{"formula": "Mg2LaZn2Sn2 intermetallic", "case": "(11-20) film, about 9 Å thick (on the ordered crystal's own axes)", "xc": "PBEsol", "density of states within about 0.2 eV of the Fermi level [states/eV per atom]": 0.419}
{"formula": "Sr3Ga4 intermetallic", "sg": "Immm, no. 71", "case": "(010) surface, 7.1 Å film", "xc": "HSE06", "density of states within about 0.2 eV of the Fermi level [states/eV per atom]": 0.574}
{"formula": "Cs2UBr6", "sg": "Fm-3m", "case": "(111) surface, 12.7 Å film", "xc": "r2SCAN", "remark": "doubtful", "density of states within about 0.2 eV of the Fermi level [states/eV per atom]": 0.542, "spin polarisation near the Fermi level [%]": 100}
{"formula": "sodium chromium oxide Na3CrO4", "sg": "I-42m, no. 121", "case": "(100) surface, 12.5 Å film", "xc": "PBEsol", "density of states within about 0.2 eV of the Fermi level [states/eV per atom]": 0.580, "spin polarisation near the Fermi level [%]": 99.14, "largest spin moment on one atom [μB]": 1.060}
{"formula": "V5Mo intermetallic", "sg": "Cmmm, no. 65", "case": "(100) surface, 8.5 Å film", "xc": "PBEsol", "density of states within about 0.2 eV of the Fermi level [states/eV per atom]": 1.391}
{"formula": "scandium vanadium carbide Sc2VC2", "sg": "C2/c, no. 15", "xc": "HSE06", "density of states within about 0.2 eV of the Fermi level [states/eV per atom]": 0.320}
{"formula": "Ba5Ca intermetallic", "sg": "P-62m, no. 189", "case": "(10-10) surface, 6.4 Å film", "xc": "HSE06", "remark": "doubtful: the cells may differ in a second way, such as a distortion that only some of them made, so their differences needn't come from the stated change", "density of states within about 0.2 eV of the Fermi level [states/eV per atom]": 1.423}
{"formula": "WCo2Ni intermetallic", "sg": "I4/mmm, no. 139", "case": "(100) surface, 5.4 Å film", "xc": "r²SCAN+rVV10", "density of states within about 0.2 eV of the Fermi level [states/eV per atom]": 1.504}
{"formula": "neptunium sulfide NpS", "sg": "Fm-3m, no. 225", "case": "(001) surface, 13.5 Å film", "xc": "PBEsol+SOC", "density of states within about 0.2 eV of the Fermi level [states/eV per atom]": 3.049, "largest spin moment on one atom [μB]": 3.347, "largest orbital moment on one atom, in size [μB]": 2.840}
{"formula": "calcium scandium selenide CaScSe2", "sg": "R-3m, no. 166", "case": "(11-20) surface, 3.9 Å film", "xc": "LDA", "density of states within about 0.2 eV of the Fermi level [states/eV per atom]": 0.934}
{"formula": "Mg3Zn2In intermetallic", "sg": "P4/mmm, no. 123", "xc": "LDA (VWN)", "density of states within about 0.2 eV of the Fermi level [states/eV per atom]": 0.339}
{"formula": "Co3PtNi3", "sg": "P63/m", "case": "(0001) surface, 4.1 Å film", "xc": "r²SCAN+rVV10", "density of states within about 0.2 eV of the Fermi level [states/eV per atom]": 1.000, "spin polarisation near the Fermi level [%]": -73.36, "largest spin moment on one atom [μB]": 2.135}